Calculated properties

We ran binary-encounter-Bethe (BEB) theory on G0W0 levels//ωB97X-D3(BJ) on gaseous W(NMe2) (name: (dimethylamido)tungsten) (remark: not checked against measurements) and found that its maximum total electron-impact ionization cross section is 16.5 Å² and its electron kinetic energy at the ionisation cross-section peak (E_peak) is 62 eV.
We ran binary-encounter-Bethe (BEB) theory on G0W0 levels//ωB97X-D3(BJ) on gaseous MnEt(CO)4 (name: tetracarbonyl(ethyl)manganese) (remark: not checked against measurements) and found that its maximum total electron-impact ionization cross section is 22.2 Å² and its electron kinetic energy at the ionisation cross-section peak (E_peak) is 89 eV.
When gaseous SiPhCl2 (name: dichloro(phenyl)silicon) is calculated with binary-encounter-Bethe (BEB) theory on G0W0 levels//ωB97X-D3(BJ) (remark: this method missed its lab check), the maximum total electron-impact ionization cross section is 23.7 Å².
When gaseous SnF4(py) (name: tetrafluoro(pyridine)tin) is calculated with binary-encounter-Bethe (BEB) theory on Hartree-Fock orbitals with an ωB97M-V threshold (remark: this method missed its lab check), the maximum total electron-impact ionization cross section is 16.5 Å².
When gaseous Hf(CF3)(NMe2)3 (name: tris(dimethylamido)(trifluoromethyl)hafnium) is calculated with binary-encounter-Bethe (BEB) theory on G0W0 levels//ωB97X-D3(BJ) (remark: not checked against measurements), the maximum total electron-impact ionization cross section is 35.0 Å² and the electron kinetic energy at the ionisation cross-section peak (E_peak) is 80 eV.
When gaseous Ru(allyl)I(CO) (name: (allyl)(carbonyl)iodoruthenium) is calculated with binary-encounter-Bethe (BEB) theory on G0W0 levels//ωB97X-D3(BJ) (remark: not checked against measurements), the maximum total electron-impact ionization cross section is 22.6 Å² and the electron kinetic energy at the ionisation cross-section peak (E_peak) is 70 eV.
When gaseous GeMe3(iPr) (name: isopropyltrimethylgermane) is calculated with binary-encounter-Bethe (BEB) theory on Hartree-Fock orbitals with an ωB97M-V threshold (remark: this method missed its lab check), the maximum total electron-impact ionization cross section is 20.4 Å².
When gaseous CrO2(OiPr)2 (name: diisopropoxodioxochromium) is calculated with binary-encounter-Bethe (BEB) theory on G0W0 levels//ωB97X-D3(BJ) (remark: not checked against measurements), the maximum total electron-impact ionization cross section is 26.6 Å² and the electron kinetic energy at the ionisation cross-section peak (E_peak) is 84 eV.
We ran binary-encounter-Bethe (BEB) theory on Hartree-Fock orbitals with an ωB97M-V threshold on gaseous GaH2 (name: gallium dihydride) (remark: this method missed its lab check) and found that its maximum total electron-impact ionization cross section is 4.39 Å².
When gaseous GaF3 (name: gallium trifluoride) is calculated with binary-encounter-Bethe (BEB) theory on G0W0 levels//ωB97X-D3(BJ) (remark: this method missed its lab check), the maximum total electron-impact ionization cross section is 6.24 Å².
We ran binary-encounter-Bethe (BEB) theory on G0W0 levels//ωB97X-D3(BJ) on gaseous Ti(OMe)4(AsH3) (name: (arsine)tetramethoxotitanium) (remark: not checked against measurements) and found that its maximum total electron-impact ionization cross section is 29.1 Å² and its electron kinetic energy at the ionisation cross-section peak (E_peak) is 77 eV.
When gaseous SiH3(CH2Ph) (name: (benzyl)silane) is calculated with binary-encounter-Bethe (BEB) theory on Hartree-Fock orbitals with an ωB97M-V threshold (remark: this method missed its lab check), the maximum total electron-impact ionization cross section is 19.1 Å².
When gaseous Ti(NMe2)2(OH) (name: bis(dimethylamido)(hydroxo)titanium) is calculated with binary-encounter-Bethe (BEB) theory on G0W0 levels//ωB97X-D3(BJ) (remark: not checked against measurements), the maximum total electron-impact ionization cross section is 24.1 Å² and the electron kinetic energy at the ionisation cross-section peak (E_peak) is 76 eV.
We ran binary-encounter-Bethe (BEB) theory on Hartree-Fock orbitals with an ωB97M-V threshold on gaseous SiH(OSiH3) (name: hydrido(siloxo)silicon) (remark: this method missed its lab check) and found that its maximum total electron-impact ionization cross section is 9.00 Å².
When gaseous As(CF3) (name: (trifluoromethyl)arsenic) is calculated with binary-encounter-Bethe (BEB) theory on G0W0 levels//ωB97X-D3(BJ) (remark: this method missed its lab check), the maximum total electron-impact ionization cross section is 8.49 Å².
When gaseous TeMe (name: methyltellurium) is calculated with binary-encounter-Bethe (BEB) theory on Hartree-Fock orbitals with an ωB97M-V threshold (remark: this method missed its lab check), the maximum total electron-impact ionization cross section is 8.52 Å².